Sm₃Ru₂Ge₄ [C2/m] / r2SCAN / ΔHf -0.82 eV per atom
Sc₅ZrN₄ [C2/m] / r2SCAN / ΔHf -1.71 eV per atom
Al₂Si₂O₇ [C2/c] / HSE06 / ΔHf -3.02 eV per atom; vs expt.: Al2Si2O7 (metakaolinite): formation enthalpy -792.7 kcal/mol, or -3.125 eV/atom (298 K)
BiSc3O6 [Ia-3] / r2SCAN / ΔHf -3.13 eV per atom
BaZnS₂ [C2/c] / r2SCAN+rVV10 / ΔHf -1.63 eV per atom
PdAlF₇ [C222₁] / r2SCAN / ΔHf -2.41 eV per atom
Cs₂Mo₃Te₄ [Pm3̄m] / r2SCAN / ΔHf -0.60 eV per atom
Ta₃Ir₁₂Ge₂ [C222] / PBEsol / ΔHf -0.50 eV per atom
Ba12HgPt5O18 [P-1] / HSE06 / ΔHf -2.01 eV per atom
CuB2C8N8 [C2/m] / r2SCAN+rVV10 / ΔHf 0.32 eV per atom
Ca₂AuN [R3̄m] / r2SCANh / ΔHf -0.88 eV per atom
TaW2Pd [P4/nmm] / r2SCAN / ΔHf -0.20 eV per atom
Ba₂CdSbP [Cmc2₁] / r2SCAN+rVV10 / ΔHf -1.06 eV per atom
BaTi₃₀Mo₆N₃₉ [P3̄1m] / r2SCAN / ΔHf -1.65 eV per atom
Ta15C16 [Im-3m] / r2SCAN / ΔHf -0.59 eV per atom
cubic perovskite rubidium tantalate / PBEsol / ΔHf -2.66 eV per atom